Calculated properties

We ran RPBE + transition-state theory with a kT/h prefactor on an Hf2=O• dangling bond near the a-HfO₂/1L MoS₂ interface (1.2 Å into the amorphous HfO2 from interface 1, total charge 0, reaction: O-H + H′2 → O-H′ + HH′) (remark: one path at one site in one model; not checked against measurements) and found that its log10 of the zero-point-corrected forward rate per second (at 125 °C) is -0.1, its log10 of the zero-point-corrected forward rate per second (at 400 °C) is 5.4, its log10 of the zero-point-corrected reverse rate per second (at 125 °C) is -0.1 and its log10 of the zero-point-corrected reverse rate per second (at 400 °C) is 5.4. When a regular O atom near the interface of SiO2 on the polar faces of 4H-SiC (2.5 Å into the amorphous SiO2 from interface 2, the C face, (000-1), of 4H-SiC against SiO2, total charge +1, reaction: H in a bond of the channel → H on the interface's O) is calculated with r2SCAN + transition-state theory with a kT/h prefactor (remark: one path at one site in one model; the bonds that change differ from those named; may include a change elsewhere in the stack; not checked against measurements), the log10 of the zero-point-corrected forward rate per second (at 125 °C) is -5.4, the log10 of the zero-point-corrected forward rate per second (at 400 °C) is 2.3, the log10 of the zero-point-corrected reverse rate per second (at 125 °C) is -7.8 and the log10 of the zero-point-corrected reverse rate per second (at 400 °C) is 0.9. When an N DB with three Ga back bonds near the Al₂SiO₅/(0001) GaN interface (1.0 Å into the GaN from interface 2, the N face, (000-1), of GaN against Al2SiO5, total charge 0, reaction: N-H + H′2 → N-H′ + HH′) is calculated with r2SCAN + transition-state theory with a kT/h prefactor (remark: one path at one site in one model; not checked against measurements), the log10 of the zero-point-corrected forward rate per second (at 125 °C) is -13.7, the log10 of the zero-point-corrected forward rate per second (at 400 °C) is -2.6, the log10 of the zero-point-corrected reverse rate per second (at 125 °C) is -13.7 and the log10 of the zero-point-corrected reverse rate per second (at 400 °C) is -2.6. We ran r2SCAN + transition-state theory with a kT/h prefactor on a regular Al-O bond near the interface of amorphous Al2O3 on amorphous Si3N4 (1.1 Å into the amorphous Al2O3 from interface 1, total charge 0, reaction: Al-O + H2 → Al-H + H-O) (remark: one path at one site in one model; not checked against measurements) and found that its log10 of the zero-point-corrected forward rate per second (at 125 °C) is -7.3, its log10 of the zero-point-corrected forward rate per second (at 400 °C) is 1.2, its log10 of the zero-point-corrected reverse rate per second (at 125 °C) is 7.5 and its log10 of the zero-point-corrected reverse rate per second (at 400 °C) is 9.9.